compound  symmetry  system  method  theoretical bandgap energy [eV]  measured
tetragonal ZrO2  -  +3% biaxial strain in the (001) plane  RPBE  3.5  unstrained ZrO2 (tetragonal, P42/nmc): band gap = 5.8 eV
ordered Sc0.5In0.5N  No. 166  -  rev-vdW-DF2  1.9  -
YIn4N5  I4/m  on the lattice of YSc4N5  LDA  1.0  -
In2Ga2SbBi3  No. 6  -  WC  0.0  -
chalcopyrite BeSiN2  No. 122  at 2.5 GPa  RPBE  3.6  -
GeSi2N4  No. 6  at 5 GPa  HSE06@PBE  5.2  -
InTaO4  Cmmm  -  PBEsol  2.4  -
WZrC  No. 156  -0.75% biaxial strain in the (11-20) plane  MS2  0.0  -
GeHf2O6  C222  +2% biaxial strain in the (100) plane, other dimensions held  PW91  4.2  -
CaTi2Pb2  P4/nmm  at 8 GPa  r²SCAN  0.0  -
1T-SnSe2  No. 164  -1.5% uniaxial strain along [1-100]  GW (G0W0 from PBEsol)  0.7  SnSe2 (P-3m1): band gap = 1.03 eV (n-type)
Ag2InGaS4  I-4  -  GLLB-SC  1.7  -
SnLa2CaO6  No. 148  -  HSE06  5.4  -
TaScO4  No. 115  on the lattice of YTaO4  GW (G0W0 from PBE)  3.9  -
Ta2NbN3  R32  -  PBEsol  0.0  -
SnP3  No. 166  +1.5% uniaxial strain along [0001]  PBE  0.0  -